{"compound": "the reaction Ru(acac)3* → Ru(acac)2* + acac* on Ru(0001) precovered with 13.2 Al per nm²", "system": "1.59 nm² cell, acac: acetylacetonate", "method": "harmonic transition-state theory on RPBE//rev-vdW-DF2", "remark": "the surface itself rearranges; the search may have missed a lower arrangement of the layer; DFT didn't follow the whole path; may be too fast, as any rise to the separated fragments isn't counted; the reactant is unbound in this method, so this means little", "log10 of the forward rate constant in s⁻¹ (200 °C)": 11.0, "log10 of the forward rate constant in s⁻¹ (300 °C)": 11.4, "log10 of the forward rate constant in s⁻¹ (400 °C)": 11.7}